DFT results

crystal & symmetry & system & theory & remark & result & measured \\
\hline
SnC2O4 & C2/c & -1.5% biaxial strain in the (001) plane & rev-vdW-DF2 & doubtful & harmonic mean of the directional hole effective masses 1.348 m_0 & - \\
tetragonal Ca1 Cr2 O8 Sr1 & I$\bar{4}$m2 & - & PET-OMAD-S (machine-learned potential) & - & arithmetic mean of the Voigt and Reuss shear moduli 24.87 GPa; E$_{VRH}$ 66.50 GPa; C$_{11}$ 125.3 GPa; C$_{12}$ 20.23 GPa; C$_{13}$ 40.08 GPa; C$_{33}$ 175.0 GPa & - \\
orthorhombic Co1 Pt1 Si2 & Pmc2$_{1}$ & - & HISS & - & compression modulus 225 GPa & - \\
87R-carborundum & R3m & +2.4% biaxial strain in the (0001) plane & LDA & - & calculated direct gap E$_{g}$,dir 3.003 eV & unstrained SiC (cubic, F-43m): smallest direct gap 6.0 eV (300 K) \\
tetragonal dipotassium manganese tetrafluoride & I4/mmm & - & PBEsol & - & arithmetic mean of the Voigt and Reuss shear moduli 20.33 GPa; E$_{VRH}$ 53.42 GPa; C$_{11}$ 86.55 GPa; C$_{12}$ 22.85 GPa; C$_{13}$ 31.63 GPa; C$_{33}$ 84.43 GPa & - \\
cubic trititanium aluminide & Pm$\bar{3}$n & on the lattice of V3Al & r2SCAN+SOC & - & electronic DOS in a window of about ±0.2 eV centered on the Fermi energy 1.103 states/eV per atom & - \\
monoclinic C$_{6}$H$_{8}$N$_{2}$O$_{2}$ & P2$_{1}$/c & - & r2SCAN0 & - & calculated band-gap energy 4.11 eV & - \\
rhombohedral P2 Sc1 Zr1 & R$\bar{3}$m & - & PBEsol & - & crystal density 4.577 g/cm^3; mean distance to the closest neighbouring atom 2.616 Å; unit cell dimension a 3.698 Å; cell parameter along the c axis 18.21 Å; ⟨d⟩ from the Zr site to its 6 NNs 2.627 Å & - \\